{"formula": "monoclinic IrPtSi2", "sg": "P2_1/m, No. 11", "xc": "SevenNet-l3i5 (machine-learned potential)", "frequency of the lowest Γ-point optical mode (negative values denote imaginary frequencies) [cm-1]": 22.24}
{"formula": "PbFBr", "sg": "P4/nmm", "case": "Cl substituting for Br, 1 in 8", "xc": "PBEsol", "lattice constant a [Å]": 4.129, "c-axis length [Å]": 7.525, "mean dopant–neighbour distance over the 13 closest atoms [Å]": 3.369, "ΔV_atom/V_atom [%]": -0.921}
{"formula": "tetragonal TiVO4", "sg": "I-4m2, No. 119", "xc": "PET-OMat-S (machine-learned potential)", "remark": "without LO-TO splitting", "highest Γ-point phonon frequency [cm-1]": 597}
{"formula": "hcp Ru", "sg": "P63/mmc", "case": "neutral H interstitial, 36-atom cell, from the pure elements", "xc": "r²SCAN", "energy of formation [eV]": 0.34}
{"formula": "trigonal LiAg2", "sg": "P-3m1, No. 164", "case": "neutral interstitial O atom, 27-atom cell, Li-rich growth conditions", "xc": "MACE-MPA-0 (machine-learned potential)", "energy of formation [eV]": -2.64}
{"formula": "orthorhombic ZrTiN", "sg": "Cmmm, No. 65", "xc": "optB88-vdW", "mean density of states in a window of roughly ±0.4 eV centred on EF [states/eV per atom]": 0.580}
{"formula": "TiTaC2", "sg": "P4/mmm", "case": "(110) surface, 8.8 Å film", "xc": "PBE", "average distance from each atom to its closest neighbor [Å]": 2.133, "z_max − z_min of the slab's atomic positions [Å]": 6.715, "minimum distance between any two atoms [Å]": 2.057}
{"formula": "trigonal Nb3Cl8 (triniobium octachloride)", "sg": "P-3m1, No. 164", "xc": "PBE", "remark": "doubtful", "mean density of states in a window of roughly ±0.4 eV centred on EF [states/eV per atom]": 0.251}